[ωB97M-V//r2SCAN+rVV10] a-HfO2 (6.7 OH/nm²), reaction OH* + HexSH → C6H13S* + H2O (HexSH = hexanethiol), slab cell with a surface area of 1.19 nm² (remark: not checked against measurements; one patch of a glass that a learned potential made): reaction energy (from the separated reactants to the adsorbed products) = -1.34 eV, reaction energy (from the separated reactants to the separated products) = -0.45 eV, desorption energy of the gaseous product = 0.89 eV
[optB88-vdW//r2SCAN+rVV10] a-TiO2 (4.1 OH/nm²), reaction [C6H6N]* + TiCl4 → Cl* + [C6H6N]TiCl3 at a full inhibitor layer of aniline (bound by aniline + OH* → C6H6N* + H2O; 2.7 per nm²), slab cell with a surface area of 1.46 nm² (remark: not checked against measurements; one patch of a glass that a learned potential made): reaction energy (from the separated reactants to the separated products) = 0.23 eV